| compound | space group | system | method | remark | result |
|---|---|---|---|---|---|
| NbTa₂Si₃C₆ | P3m1 | neutral Nb antisite on the Si site (site 1 of 3), simulation box of 36 atoms | r2SCAN+SOC | - | density of states within about 0.4 eV of the Fermi energy 0.179 states/eV per atom |
| AgPt₂Mo | P4/mmm | - | HSE06 | - | density of states within about 0.4 eV of the Fermi energy 0.445 states/eV per atom |
| Ge₉S₉AsSe₈ | - | sheet, far configuration | HSE06 | - | density of states within about 0.4 eV of the Fermi energy 0.003 states/eV per atom |
| GaNiCr₄S₈ | I-4m2 | - | r2SCAN+rVV10 | doubtful: the run may have ended in a false, metastable or unconverged electronic or spin state | density of states within about 0.4 eV of the Fermi energy 0.250 states/eV per atom; spin polarization P close to the Fermi level -81.09 % |
| Ca2Ni4ZnP3 | P-4m2 | neutral P vacancy (5-fold site), 30-atom cell | HSE06 | - | density of states within about 0.4 eV of the Fermi energy 0.321 states/eV per atom |
| 6R-tantalum diselenide | - | - | v2-sregTM | - | density of states within about 0.4 eV of the Fermi energy 0.547 states/eV per atom |
| A15 trimolybdenum silicide | - | Co atom occupying a Mo lattice site, 1 out of 24 | HSE06 | - | density of states within about 0.4 eV of the Fermi energy 0.381 states/eV per atom; spin polarization P close to the Fermi level 0.37 %; total spin magnetic moment of the cell 2.534 μ_B; largest on-site spin moment 2.152 μ_B |
| CuRa₂PoO₆ | Fm-3m | - | BEEF-vdW | - | density of states within about 0.4 eV of the Fermi energy 0.367 states/eV per atom |
| USbTe | P4/nmm | Hf atom occupying a U lattice site, 1 out of 8 | r²SCAN | - | density of states within about 0.4 eV of the Fermi energy 0.781 states/eV per atom; spin polarization P close to the Fermi level 75.35 %; total spin magnetic moment of the cell 19.29 μ_B; largest on-site spin moment 2.671 μ_B |
| MoTiC | I4₁md | - | HISS | - | density of states within about 0.4 eV of the Fermi energy 0.421 states/eV per atom |
| Ni₄PdPt₃ | P4mm | - | OFR2 | - | density of states within about 0.4 eV of the Fermi energy 1.326 states/eV per atom; spin polarization P close to the Fermi level -41.60 %; largest on-site spin moment 0.840 μ_B |
| AlFe₂Mo | Fm-3m | Pb atom occupying a Mo lattice site, 1 out of 8 | PBEsol | not the ground state | density of states within about 0.4 eV of the Fermi energy 0.877 states/eV per atom; spin polarization P close to the Fermi level 35.63 %; total spin magnetic moment of the cell 5.088 μ_B; largest on-site spin moment 0.582 μ_B |
| Ti2Pt9Ge | P4/mmm | - | PBEsol | doubtful: the average over energy may be far from the value at the Fermi level itself, and can even change the other way | density of states within about 0.4 eV of the Fermi energy 0.576 states/eV per atom |
| Pt₂Zr₂SSe₇ | P3m1 | Bi atom occupying a Se lattice site (site 3 of 7), 1 out of 21 | r²SCAN | - | density of states within about 0.4 eV of the Fermi energy 0.227 states/eV per atom |
| Pb₂Si₇C | Cm | - | HSE06 | - | density of states within about 0.4 eV of the Fermi energy 0.122 states/eV per atom |
| Ca4MgAg | P4/mmm | - | LDA | - | density of states within about 0.4 eV of the Fermi energy 0.928 states/eV per atom |
| NiFeB | Pnma | C atom occupying a B lattice site, 1 out of 8 | r2SCAN+rVV10 | - | density of states within about 0.4 eV of the Fermi energy 0.419 states/eV per atom; spin polarization P close to the Fermi level -50.17 %; total spin magnetic moment of the cell 21.98 μ_B; largest on-site spin moment 2.699 μ_B |
| AlPt₃ | I4/mcm | Ge atom occupying a Pt lattice site (site 1 of 2), Ge doping level: 16.7% | r2SCAN+rVV10 | - | density of states within about 0.4 eV of the Fermi energy 0.429 states/eV per atom |
| W2Ir9Ni | P4/mmm | - | MS-B86bl | - | density of states within about 0.4 eV of the Fermi energy 0.722 states/eV per atom |
| ZrHfN₂ | P-6m2 | Pb atom occupying a Hf lattice site, 1 out of 9 | PBEsol | - | density of states within about 0.4 eV of the Fermi energy 0.261 states/eV per atom |
| L10 CuAu | P4/mmm | - | HISS | - | density of states within about 0.4 eV of the Fermi energy 0.220 states/eV per atom |
| AlIn₂Te₄ | I-42m | Zn atom occupying an In lattice site, 1 out of 8 | PBEsol | - | density of states within about 0.4 eV of the Fermi energy 0.356 states/eV per atom |
| NiWTi₂ | Fm-3m | Hf atom occupying a Ti lattice site, 1 out of 16 | r2SCAN+SOC | - | density of states within about 0.4 eV of the Fermi energy 0.637 states/eV per atom |
| Sn₃Ge₇Si₂ | C2 | neutral Ge vacancy (site 3 of 6), simulation box of 36 atoms | HSE12s | - | density of states within about 0.4 eV of the Fermi energy 0.147 states/eV per atom |